Calculations on Mg₃Pt₄Al (space group I4/mmm) with BLYP yield a density of states within about 0.2 eV of the Fermi level of 0.219 states/eV per atom. Calculations on NiAg₂Cu₄ (space group R3m) with PBEsol yield a density of states within about 0.2 eV of the Fermi level of 0.453 states/eV per atom and a spin polarisation near the Fermi level of -9.04 %. With r2SCAN-L, we obtain for Cu₇Pb (space group Fm3̄m) a density of states within about 0.2 eV of the Fermi level of 0.295 states/eV per atom. Calculations on Mo2CoGe (space group F-43m) (on the lattice of Fe2CoGe) with WC yield a density of states within about 0.2 eV of the Fermi level of 0.857 states/eV per atom, a mean Fermi velocity of 2.603 10⁵ m/s, a spin polarisation near the Fermi level of 18.53 % and a largest spin moment on one atom of 0.235 μB. With optPBE-vdW, we obtain for NiAgSn₂ (space group P2₁/m) a density of states within about 0.2 eV of the Fermi level of 0.377 states/eV per atom. Calculations on SrPd₅Ge₂ (space group Immm) with TASK yield a density of states within about 0.2 eV of the Fermi level of 0.380 states/eV per atom. With PBEsol, we obtain for VIrCoSn (space group F4̄3m) a density of states within about 0.2 eV of the Fermi level of 0.981 states/eV per atom, a mean Fermi velocity of 1.578 10⁵ m/s, a spin polarisation near the Fermi level of 40.82 % and a largest spin moment on one atom of 1.372 μB. Calculations on MoS2 (space group R-3m) with r2SCAN+rVV10 yield a density of states within about 0.2 eV of the Fermi level of 0.452 states/eV per atom and a mean Fermi velocity of 3.564 10⁵ m/s. With LDA, we obtain for SrCuO₂ (space group Cmcm) (applied [001]–[100] shear of +3.38%) a density of states within about 0.2 eV of the Fermi level of 0.170 states/eV per atom. Calculations on L12 Au₃Cu ((111)-plane biaxial strain: +1%) with PBEsol (remark: doubtful) yield a density of states within about 0.2 eV of the Fermi level of 0.309 states/eV per atom, a mean Fermi velocity of 8.605 10⁵ m/s and an energy relative to the unstrained cell of 0.949 meV/atom. Calculations on Ni₂AuSn (space group P4/mmm) with PBEsol yield a density of states within about 0.2 eV of the Fermi level of 0.589 states/eV per atom and a mean Fermi velocity of 3.851 10⁵ m/s. Calculations on La₂FeGe₄ (space group Amm2) with HSE06 yield a density of states within about 0.2 eV of the Fermi level of 0.283 states/eV per atom, a spin polarisation near the Fermi level of -13.54 % and a largest spin moment on one atom of 2.824 μB. Calculations on CeMnNiGe₂ (space group I4̄m2) with LDA (remark: doubtful: the average over energy may be far from the value at the Fermi level itself, and can even change the other way) yield a density of states within about 0.2 eV of the Fermi level of 1.894 states/eV per atom and a spin polarisation near the Fermi level of 19.27 %. Calculations on Zr₄FeIr₃ (space group I4/mmm) with rev-vdW-DF2 yield a density of states within about 0.2 eV of the Fermi level of 0.752 states/eV per atom, a spin polarisation near the Fermi level of 18.08 % and a largest spin moment on one atom of 1.596 μB. With HSE06, we obtain for ScMnGa (space group P4/nmm) a density of states within about 0.2 eV of the Fermi level of 0.438 states/eV per atom, a spin polarisation near the Fermi level of 13.37 % and a largest spin moment on one atom of 3.810 μB. With PBEsol, we obtain for RhCu₃Ag₂ (space group Amm2) a density of states within about 0.2 eV of the Fermi level of 0.381 states/eV per atom.